Calculated properties

r2SCAN+rVV10 run on SnO2 glass, reaction Sn-O + NH3 → Sn-NH2 + H-O of one molecule with one Sn-O bond, at one 2.12 Å bond picked as typical, with the attacked Sn bonded to 6 O, and the leaving O to 4 Sn at angles of 95°, 100° and 117° to the bond, with the molecule beside it, before it reacts (remark: a learned potential made the glass; other bonds change too) finished: Bader charge on Sn at the site of attack = 2.54 e, Bader effective charge of the departing O atom = -1.26 e, atoms-in-molecules (AIM) net charge of the molecule's nitrogen = -1.32 e, Bader charge q(H) of the transferred atom = 0.50 e
PBEsol on r2SCAN+rVV10 geometries run on a shorted capacitor of wurtzite Al0.67Sc0.33N (0001) between Mo(110) electrodes, 8 cation planes thick, ordered alloy with zigzag chains of the rarer cation, bcc Mo strained to fit the film, abrupt single-domain model, with Al in place of the metal of the electrode's first plane at its top interface (remark: not checked against measurements; an electrode reconstructed) finished: shift in the average of the top and bottom electron barriers on switching the polarization from down to up = 0.09 eV, energy asymmetry between the polar states, E(P_up) − E(P_down) = -0.04 J m-2
GGA-PBEsol run on Cr at the Σ3 (110) twist grain boundary in bcc Mo, one solute atom per 0.84 nm² (remark: the same calculation in r2SCAN missed its lab check) finished: solute segregation energy to the lowest-energy site from a substitutional site in bulk Mo (negative if bound) = -0.05 eV
LAK on r2SCAN geometries run on a-GaZnO (Ga:Zn = 2:1), Zn atom (bonded to 4 O at 1.89 to 1.98 Å), melt-quench model no. 6, without defects (remark: such values missed their lab check; a learned potential made the glass) finished: C_Q(⁶⁷Zn) = 19.9 MHz
CCSD(T)//ωB97X-D3(BJ) run on the gas-phase abstraction TiF4 + GeH3 → TiF3 + GeH3F (remark: the same calculation in ωB97M-V missed its lab check on activation energies; its basis overbinds saddles with such heavy atoms, so the barrier is probably too low) finished: enthalpy of activation at 298 K (doublet pathway, from separated reactants) = 51.6 kJ mol⁻¹
harmonic transition-state theory on r2SCAN+rVV10//rev-vdW-DF2 run on Ir(CH2CHCH2)(ads) → Ir(CH2CHCH)(ads) + H(ads) on Si-terminated IrSi(011), axes b < a < c, at an Cl precoverage of 2.5 nm⁻², supercell area of 1.57 nm² (remark: the same calculation in rev-vdW-DF2 missed its lab check on clean surfaces' barriers; the barrier may be too low, as DFT didn't follow the whole path) finished: log10(k_f/s⁻¹) at 200 °C = -6.8, log10(k_f/s⁻¹) at 300 °C = -3.2, log10(k_f/s⁻¹) at 400 °C = -0.7, log10 k_b (s⁻¹ per site, unit coverages) at 300 °C = 0.0
r2SCAN-D4/SMD//B3LYP-D4 run on H3PO4-induced Si–O scission of SiF3-OSi(NH2)3 (SiON cluster model) in water, plus 3 explicit H2O, etchant conc. 1 M, proceeding associatively (remark: this method missed its lab check) finished: reactant-complex free energy at 25 °C, referenced to the free reactants = -12.2 kJ mol⁻¹, ΔG of the first intermediate (adduct) vs. separated reactants at 25 °C = -31.1 kJ mol⁻¹, free energy of the second transition state (formation of the Si–O bond) relative to the isolated reactants at 25 °C = -10.6 kJ mol⁻¹, ΔG(separated reactants → adduct Int2) at 25 °C = -38.9 kJ mol⁻¹, Gibbs energy ΔG of transition state 3 (involving 2 hydrogen transfers) at 25 °C referenced to the reactants at infinite separation = -37.5 kJ mol⁻¹, Gibbs free energy change for forming the third intermediate (adduct) from the isolated reactants at 25 °C = -41.7 kJ mol⁻¹
binary-encounter-Bethe (BEB) theory on G0W0 levels//ωB97X-D3(BJ) run on gaseous SiMe3(NEt2), name: (diethylamino)trimethylsilane (remark: not checked against measurements) finished: incident electron energy at maximum ionization cross section = 71 eV